Calculated properties

We ran PBEsol on CdGaAsS (R3m) and found that its hole eff. mass (directional harmonic avg.) is 0.095 m_0.
When MgGeZn2S2O2 (Pmm2) is calculated with PBEsol, the hole eff. mass (directional harmonic avg.) is 1.123 m_0 and the highest Γ-point phonon frequency of the simulation cell is 519.5 1/cm.
We ran PBEsol on KBrCl2 (R-3m) and found that its hole eff. mass (directional harmonic avg.) is 1.638 m_0, its shear modulus (VRH average) is 4.30 GPa, its VRH-averaged elastic modulus E is 11.72 GPa, its stiffness matrix element C11 is 20.20 GPa and its stiffness matrix element C12 is 14.21 GPa.
We ran r2SCAN on CdHg3H4Br4 (P1) (remark: doubtful) and found that its hole eff. mass (directional harmonic avg.) is 5.099 m_0.
We ran LDA+SOC on Sr4SeTeS2 (Cmmm) and found that its hole eff. mass (directional harmonic avg.) is 0.353 m_0, its shear modulus (VRH average) is 31.14 GPa, its VRH-averaged elastic modulus E is 77.31 GPa, its highest Γ-point phonon frequency of the simulation cell is 202.2 1/cm, its mixing energy relative to Sr4SeTe3 and Sr4SeS3 in the Cmmm structure is 48.21 meV/atom and its polycrystalline Poisson's ratio ν (Hill average) is 0.241.
When SrBi2S4 (R-3m) is calculated with r2SCAN+rVV10+SOC, the hole eff. mass (directional harmonic avg.) is 0.595 m_0.
When Cd4Zn2Se2Te3S (P1) is calculated with r2SCAN, the hole eff. mass (directional harmonic avg.) is 0.289 m_0, the highest Γ-point phonon frequency of the simulation cell is 278.5 1/cm and the mixing energy relative to Cd2ZnSeTe2 and Cd2ZnSeS2 in the Cmc21 structure is 10.36 meV/atom.
When RbKHgTe (F-43m) is calculated with PBEsol, the hole eff. mass (directional harmonic avg.) is 0.550 m_0, the shear modulus (VRH average) is 9.60 GPa, the VRH-averaged elastic modulus E is 24.13 GPa, the stiffness matrix element C11 is 25.39 GPa and the stiffness matrix element C12 is 12.14 GPa.
We ran TASK on Hf2ZrS2Se4 (C2/m) and found that its hole eff. mass (directional harmonic avg.) is 0.467 m_0.
We ran LDA on B2Cl3I3 (P-6) (remark: doubtful: it relaxed to a cell whose proportions differ from the given one's by over 8%) and found that its hole eff. mass (directional harmonic avg.) is 2.777 m_0, its shear modulus (VRH average) is 3.85 GPa, its VRH-averaged elastic modulus E is 9.94 GPa, its stiffness matrix element C11 is 15.00 GPa and its stiffness matrix element C12 is 1.33 GPa.
When Ga3BP3Bi (Amm2) is calculated with r2SCAN, the hole eff. mass (directional harmonic avg.) is 0.146 m_0.
When RaMgBiH (P3m1) is calculated with r2SCAN, the hole eff. mass (directional harmonic avg.) is 0.346 m_0.
When KNa5H4F2 (Cmmm) is calculated with PBEsol, the hole eff. mass (directional harmonic avg.) is 1.364 m_0, the shear modulus (VRH average) is 20.37 GPa, the VRH-averaged elastic modulus E is 49.43 GPa, the highest Γ-point phonon frequency of the simulation cell is 935.0 1/cm, the mixing energy relative to K3H2F and Na3H2F in the I4/mmm structure is 25.29 meV/atom and the polycrystalline Poisson's ratio ν (Hill average) is 0.213.
We ran SG4 on CuBSSe (I212121) and found that its hole eff. mass (directional harmonic avg.) is 0.574 m_0.
When CdZnGa4O8 (R3m) is calculated with PBEsol (remark: doubtful), the hole eff. mass (directional harmonic avg.) is 2.138 m_0.
When HfZrTiSe6 (P312) is calculated with r2SCAN+rVV10, the hole eff. mass (directional harmonic avg.) is 0.224 m_0, the highest Γ-point phonon frequency of the simulation cell is 259.6 1/cm and the mixing energy relative to HfTi2Se6 and HfZr2Se6 in the P-31m structure is 7.787 meV/atom.